| compound | system | theory | remark | mean bond distance of the stretching bonds [angstrom] |
|---|---|---|---|---|
| Si(111) covered with hydrogen except at the reacting site | band of the Si-H stretch of SiH bonded to two Cl and Si (one mode per cell) at the reacting site after the step SiHCl3(g) → SiHCl2* + Cl* (at two neighbouring top atoms (bare Si and bare Si)), 1.2 nm² supercell | PBEsol | the product may have lower forms | 1.495 |